| Compound | Space group | Case | Functional | E_surf [J m-2] |
|---|---|---|---|---|
| (110) chalcopyrite magnesium silicon arsenide surface | - | t_film = 8.4 Å | DFT-PBEsol | 0.7 |
| CdZnSeTe | P3m1 | (11-20) surface, 6.5 Å film | DFT-PBE | 0.2 |